1. trigonal ordered Mg0.5Cd0.5Se (P3m1): PBEsol K0 51 GPa
2. tetragonal FeCo6Pt (P4/mmm), +0.75% biaxial strain in the (110) plane: PBEsol lattice strain perpendicular to the (110) planes -0.537 %
3. hexagonal AgNiAl2 (P-6m2): PBEsol (remark: doubtful) N(E) within ~0.2 eV of EF 0.353 states/eV per atom
4. monoclinic TaNbCN (Cm): PBEsol N(E) within ~0.4 eV of EF 0.383 states/eV per atom